Q: What does HSE06-D3(BJ)//r2SCAN+rVV10 give for the reaction C4H11O2Si* + H* → C4H10 + H2O2Si* at a full inhibitor layer of butyltrihydroxysilane (bound by Si(nBu)(OH)3 + H* → SiC4H11O2* + H2O; 2.8 per nm²) on OH-terminated amorphous SiO2 (4.1 OH nm⁻²) (surface cell area 1.45 nm²) (remark: r2SCAN+rVV10 missed its lab check on layers' densities and losses; one patch of a glass that a learned potential made; the slab has a lower form)?
A: The reaction energy (to the adsorbed products) is -0.94 eV, the reaction energy (to the separated products) is -0.54 eV and the desorption energy of the gaseous product is 0.40 eV.

Task: estimate the transition-state theory on ωB97M-V//r2SCAN+rVV10 result for the reaction H2O(g) → OH* + H* (dissociative adsorption; OH goes to the Ga atom and H to the N atom) at two bonded surface atoms (bare Ga and bare N) on adsorbate-free GaN(11-20) (1.14 nm² supercell) (remark: r2SCAN+rVV10 missed its lab check on barriers).
Answer: log10 of the rate of crossing the barrier in s⁻¹ (from the gas at 1 Torr, per free site, 700 °C) 4.1, log10 of the rate of crossing the barrier in s⁻¹ (from the gas at 1 Torr, per free site, 900 °C) 3.8, log10 of the rate of crossing the barrier in s⁻¹ (from the gas at 1 Torr, per free site, 1100 °C) 3.7, log10 of the rate constant of crossing the barrier in s⁻¹ (from the adsorbed state, 700 °C) 7.8, log10 of the rate constant of crossing the barrier in s⁻¹ (from the adsorbed state, 900 °C) 8.8 and log10 of the rate constant of crossing the barrier in s⁻¹ (from the adsorbed state, 1100 °C) 9.5

Task: estimate the r2SCAN meta-GGA result for interstitial Cu (Cu_i) in 3C-GaP (most stable configuration on the diffusion path) (remark: not checked against measurements).
Answer: isotropic principal value of the elastic dipole (positive if it expands the crystal) (charge +1, Fermi level at the valence band top) 4.9 eV

Task: estimate the HSE06 on r2SCAN geometries result for an O atom (bonded to 1 In, 1 Ga and 1 Zn; 2.89 Å from the defect) at an O vacancy (charge +2; the missing O was bonded to 1 In, 1 Ga and 2 Zn; nearest metals Zn at 2.2 Å, In at 2.5 Å, Ga at 2.7 Å, Zn at 3.0 Å and In at 3.5 Å) in a-InGaZnO4 model prepared by cooling at 3 K/ps (remark: such values missed their lab check; a learned potential made the glass; includes a lasting rearrangement of the glass; the sign means little, as η is near 1).
Answer: quadrupole coupling C_Q of ¹⁷O 5.30 MHz

Task: estimate the ωB97M-V/SMD//B3LYP-D4 result for the aqueous-phase reaction between Si(OH)3(CH3) and H3PO4 giving Si(OH)3(OP(O)(OH)2) and CH4 (in pure water, 1 M undissociated molecules, continuum solvation only) (remark: checked against only a few measurements).
Answer: Gibbs energy of reaction at 25 °C -91.8 kJ/mol and electronic energy of reaction -101.2 kJ/mol

Task: estimate the GGA-PBEsol result for an Au adatom on Cu(100) (unreacted with the surface) (remark: the same calculation in r2SCAN+rVV10 missed its lab check).
Answer: binding energy against the free atom (positive if bound) 3.65 eV

Q: What does LC-ωPBE-D3(BJ)/SMD//B3LYP-D4 give for the aqueous cleavage of the Si-N bond of Si(CH3)(OH)2-NHSiH3 (a cluster model of SiCN) by HF2⁻ (3 further explicit waters, etchant at 1 mol/L, associative path) (remark: this method missed its lab check; ωB97M-V's Si-N barriers are far below those from measured etch rates)?
A: The Gibbs energy barrier at 25 °C (largest rise from the reactants or any minimum reached first) is 66.3 kJ/mol and the log10 of the Eyring rate per bond in s⁻¹ (25 °C, 1 mol/L of etchant) is 1.2.

Task: estimate the HSE06 on r2SCAN+rVV10 geometries result for ZnO, layered hexagonal, buckling suppressed by constraint, Mg dopant on 16.7% of cation sites (ε_xx = ε_yy = -3% referred to the wurtzite phase's (0001) plane, one SQS realization, Zn40Mg8O48) (remark: not checked against measurements).
Answer: energy relative to the wurtzite film 385.4 meV per formula unit

Q: What does TASK give for a V_O centre in the near-interface region of the Al2O3/4H-SiC(0001) system (4.8 Å deep in a-Al2O3 on Si-face 4H-SiC (0001), interface 1, 4 Al neighbours) (remark: one site in one model; a lower structure may be missing; the same calculation in HSE06 missed its lab check)?
A: The transition level above valence band of 4H-SiC (+2/0) is 1.39 eV.

Q: What does r2SCAN meta-GGA give for a Zn atom (bonded to 4 O; 3.89 Å from the defect) at interstitial H (charge +1; as a hydroxyl; nearest metals Ga at 2.2 Å, Zn at 2.4 Å, Zn at 2.5 Å, Zn at 2.6 Å and Ga at 2.7 Å) in non-crystalline Ga-Zn oxide of metal composition Ga:Zn = 1:1 (remark: such values missed their lab check; a learned potential made the glass)?
A: The quadrupole coupling C_Q of ⁶⁷Zn is 9.6 MHz and the field-gradient asymmetry η is 0.06.

Q: What does r2SCAN+rVV10 give for a Si atom (in C3H9Si; bonded to 3 C, and to O of the surface) of the adsorbed product of the step O-H* + SiMe3(NMe2) → O-SiMe3* + HNMe2 on hydroxylated m-ZrO2(-111) at a bridging OH coverage of 4.5 nm⁻² (coverage = 0.75/nm2) (remark: the product may have lower forms)?
A: The shortest bond length Si-C is 1.86 Å, the longest bond length Si-C is 1.87 Å, the bond length Si-O (to the surface) is 1.65 Å and the height above the adsorbate-free surface's top heavy atom is 1.4 Å.

Task: estimate the RPBE//r2SCAN+rVV10 result for the etch step (*Si)Si(OH)3 + H2O(g) + H2O(g) → *SiH + H2O(g) + Si(OH)4(g) (H2O breaking the last Si-Si back bond, with a second H2O as the proton's relay; once the site has reacted with 2 H2O) on H/Si0.5Ge0.5(100)-(2×1) at a coverage of one H on each dimer atom (before its 2.36 Å bond breaks, the reacting Si has bonded neighbors O at 1.63, 1.64, 1.65 Å and Si at 2.36 Å, simulation cell area 1.22 nm²) (remark: not checked against measurements; may include the relief of strain in an etched pit; one random arrangement of the alloy).
Answer: reaction energy (from the separated reactants to the separated products) -1.70 eV, reaction energy (from the separated reactants to the adsorbed products, before desorption) -1.44 eV and desorption energy of both gaseous products -0.26 eV

Task: estimate the r2SCAN meta-GGA result for RuAl (CsCl prototype), Σ5 (310)[001] symmetric tilt GB, Ag on Al site (Al substitutional site, 2.6 Å off the boundary plane, 1 solute/0.84 nm²) (remark: not checked against measurements).
Answer: segregation energy from a substitutional site in bulk RuAl (negative if bound) -0.09 eV

Q: What does HSE06 (partly with r2SCAN force constants) + T-matrix and Boltzmann transport give for a Se-on-C substitution (SeC) in 4H-SiC [P63mc] (4H phase, neutral defects on hexagonal C sites, average over crystal directions) (remark: the same calculation in r2SCAN missed its lab check; from a small supercell, whose images affect the defect strongly)?
A: The threshold defect concentration (lowering the lattice thermal conductivity at 300 K by 10%) is 1.9e+18 cm⁻³ and the threshold defect concentration (lowering the lattice thermal conductivity at 300 K by 50%) is 4.1e+19 cm⁻³.

Q: What does r2SCAN+rVV10 give for a free-standing (-101) slab of monoclinic (P21/c) Hf0.5Zr0.5O2 with 8 cation layers (3 HF adsorbed on each side of the slab per 35 Å² cell, alternating Hf and Zr cation planes) (remark: not checked against measurements)?
A: The mean bond length of OH bound to 3 cations (at the surface) is 2.25 Å, the mean Bader charge of OH bound to 3 cations (at the surface) is -0.67 e, the mean bond length of H2O bound to 1 cation (at the surface) is 2.23 Å and the mean Bader charge of H2O bound to 1 cation (at the surface) is 0.05 e.

Q: What does PBEsol ΔSCF on r2SCAN+rVV10 geometries give for a C atom (bonded to 3 H and Si; one of 3 alike) of intact adsorbed SiMe3(OH) on pristine Ru(0001) (coverage = 0.99/nm2) (remark: not checked against measurements)?
A: The core-level C 1s binding-energy shift (relative to C bonded to 3 H and Si in gaseous SiMe3(OH), after adding the adsorbate-free surface's work function) is -0.77 eV.

Task: estimate the HISS + one-dimensional multiphonon theory with HSE06 coupling result for substitutional Mn (MnSi) in diamond cubic Si (μ_tot(q = -1) = 4 μB, μ_tot(q = -2) = 5 μB) (remark: such values missed their lab check badly, and real capture can be far faster).
Answer: direct multiphonon capture cross-section at 300 K (electron capture at charge -1) 3.1e-18 cm²

Q: What does TASK give for interstitial H near the interface of amorphous SiO2 on amorphous InGaZnO4 (model 2) (5.1 Å into the amorphous InGaZnO4 from interface 2, bonded to 1 O at charge +1, bonded to 1 Ga at charge -1) (remark: one site in one model; one charge is only metastable; the same calculation in HSE06 missed its lab check)?
A: The transition level above valence band of amorphous InGaZnO4 (+1/-1) is 2.98 eV.

Q: What does RPBE ΔSCF on r2SCAN+rVV10 geometries give for a C atom (in CO; bonded to O, and to 3 Pt of the surface) of the adsorbed product of the step Ru(dmbd)(CO)3 → Ru(dmbd)(CO)2* + CO* (dmbd = 2,3-dimethylbutadiene) on pristine Pt(111) (coverage = 0.94/nm2) (remark: not checked against measurements; the program warned about the relaxation's electronic state; the product may have lower forms)?
A: The core-level C 1s binding-energy shift (relative to C bonded to O and Ru in gaseous Ru(dmbd)(CO)3, after adding the adsorbate-free surface's work function) is -1.44 eV.

Q: What does LAK with a full core hole on r2SCAN geometries give for an O atom (neighbours Ga at 1.89 Å (which has 4 O), In at 2.08 Å (4 O), In at 2.18 Å (5 O); 2.12 Å from the defect) at an O vacancy (charge +2; the missing O was bonded to 2 In and 1 Ga; nearest metals In at 2.2 Å, In at 2.4 Å, Ga at 2.8 Å, Ga at 3.1 Å and Ga at 3.4 Å) in amorphous In-Ga oxide (In:Ga = 1:1) (1 eV broadening, energy scale calibrated to ZnO's measured peak) (remark: not checked against measurements; a learned potential made the glass; includes a lasting rearrangement of the glass)?
A: The peak cross-section of the O K-edge absorption (1st of 4 peaks) is 0.95 Mb, the peak cross-section of the O K-edge absorption (2nd of 4 peaks) is 0.66 Mb, the peak cross-section of the O K-edge absorption (3rd of 4 peaks) is 0.55 Mb and the peak cross-section of the O K-edge absorption (4th of 4 peaks) is 0.43 Mb.

Q: What does HSE06 hybrid DFT give for interstitial Au (Au_i) in β-Si3N4 (μ_tot(q = -2) = 1 μB, μ_tot(q = -3) = 0 μB) (remark: one charge is never the lowest (negative U); such values missed their lab check)?
A: The emission width at 0 K (hole capture at charge -3) is 0.62 eV.

Task: estimate the r2SCAN meta-GGA result for an O atom (bonded to 4 In; 3.86 Å from the defect) at an O vacancy holding one H (charge -1; as H on metal; the missing O was bonded to 3 In; nearest metals In at 2.1 Å, In at 2.4 Å, In at 2.5 Å, In at 3.2 Å and In at 3.6 Å) in am-In2O3 (remark: not checked against measurements; a learned potential made the glass; it may ionize in a larger cell; metals trap two of the electrons, and in HSE06 such forms are almost never as stable as charge +1; includes a lasting rearrangement of the glass; without the cell's charged background, about 0.2 eV higher per unit of positive charge; with the core hole its sign may differ).
Answer: initial-state O 1s binding-energy shift (relative to its element's mean in the defect-free film) -0.16 eV and initial-state O 1s binding-energy shift (relative to the same atom without the defect) -0.20 eV

Task: estimate the ωB97M-V//ωB97X-D3(BJ) result for the gas-phase dissociation GaBr3(NHMe2)⁺ → GaBr3⁺ + HNMe2 (remark: not checked against measurements).
Answer: dissociation energy at 0 K 2.63 eV

Task: estimate the transition-state theory on rev-vdW-DF2//r2SCAN+rVV10 result for butyltrihydroxysilane adsorbed on bare W(110) surface (surface cell area 1.13 nm²) (remark: this method missed its lab check on desorption; the adsorbed molecule has a nearly broken bond).
Answer: Arrhenius activation energy of molecular desorption (250 °C) 1.79 eV, log10 of the rate constant of molecular desorption in s⁻¹ (150 °C) -0.6, log10 of the rate constant of molecular desorption in s⁻¹ (250 °C) 3.6, log10 of the rate constant of molecular desorption in s⁻¹ (350 °C) 6.3 and log10 of the rate constant of molecular desorption in s⁻¹ (450 °C) 8.3

Q: What does r2SCAN meta-GGA give for the H–F complex (H_i–F_O) in cubic Sc2O3 [Ia-3] (most stable geometry for each charge state) (remark: not checked against measurements)?
A: The lowest principal value of the elastic dipole (positive if it expands the crystal) (charge 0) is 3.4 eV, the middle principal value of the elastic dipole (positive if it expands the crystal) (charge 0) is 4.7 eV and the highest principal value of the elastic dipole (positive if it expands the crystal) (charge 0) is 6.1 eV.

Q: What does ωB97M-V//ωB97X-D3(BJ) give for the gas-phase dissociation AlMe2(AsH3)⁺ → AlMe2 + AsH3⁺ (remark: not checked against measurements)?
A: The dissociation energy at 0 K is 4.81 eV.

Q: What does r2SCAN on r2SCAN+rVV10 geometries give for the adsorbed product of the step OH* → O* + H* (earlier: OH is adsorbed alone) on bare Rh(111) (coverage 1.01 per nm²) (remark: the product may have lower forms)?
A: The work function with the adsorbate is 5.31 eV.

Task: estimate the GGA-PBEsol result for wurtzite GaN with Li on 4.17% of the cation sites and Nb on 4.17% of the cation sites (stress-free, one quasi-random Ga44Li2Nb2N48 cell) (remark: not checked against measurements).
Answer: lattice constant a 3.198 Å and lattice constant c 5.188 Å

Task: estimate the B2GP-PLYP-D3(BJ)//ωB97X-D3(BJ) result for the gas-phase dissociative ionization e⁻ + BHI2 → BI2⁺ + H + 2 e⁻ (remark: not checked against measurements).
Answer: thermochemical threshold energy at 0 K 10.94 eV

Task: estimate the RPBE//rev-vdW-DF2 result for Al(iPr-amd) adsorbed on Co(0001) (iPr-amd: N,N'-diisopropylacetamidinate) (remark: the same calculation in rev-vdW-DF2 missed its lab check).
Answer: formation energy (against Al(s), CH4(g), NH3(g) and H2(g)) 6.83 eV

Task: estimate the RPBE on rescaled rev-vdW-DF2 geometries result for one copper atom incorporated on the niobium sublattice of NbSi2 at 0.7 Å below the silicon-terminated (10-12) face (remark: the same calculation in rev-vdW-DF2 missed its lab check on pure metals).
Answer: substitution energy (Cu taken from solid Cu, Nb returned to solid Nb) 1.55 eV and segregation energy (from the like site 4.1 Å deep, negative if this site is favored) -1.69 eV

Task: estimate the DD-RSH-CAM result for Cu on B's site in BN [F-43m] (remark: this method missed its lab check on levels).
Answer: zero phonon line (electron capture at charge 0) 4.58 eV, relaxation energy (electron capture at charge 0) 0.52 eV, mean phonon energy (electron capture at charge 0) 126 meV, lower bound on the Huang Rhys factor (electron capture at charge 0) 4.1, classical barrier to nonradiative capture (electron capture at charge 0) 7.98 eV and emission peak if radiative (electron capture at charge 0) 4.06 eV